Computed values

Calculations on an O vacancy with added H and F near the interface of amorphous Al2O3 on amorphous InGaZnO4 (5.1 Å into the amorphous Al2O3 from interface 1) with HISS (remark: one site in one model; shallow levels aren't counted) yield a thermodynamically stable charge state for all Fermi levels in the gap of amorphous InGaZnO4 of 2 e.
With HISS, we obtain for missing O atom with Cl added, near the boundary of amorphous SiO2 on amorphous InGaZnO4 (d_int = 5.6 Å (in a-SiO2, from interface #1)) (remark: one site in one model; shallow levels aren't counted) a thermodynamically stable charge state for all Fermi levels in the gap of amorphous InGaZnO4 of 1 e.
With HISS, we obtain for Hf on Ga's site near the interface of amorphous HfO2 on amorphous InGaZnO4 (2.9 Å into the amorphous InGaZnO4 from interface 1, at a site bonded to 4 O) (remark: one site in one model; shallow levels aren't counted) a thermodynamically stable charge state for all Fermi levels in the gap of amorphous InGaZnO4 of 1 e.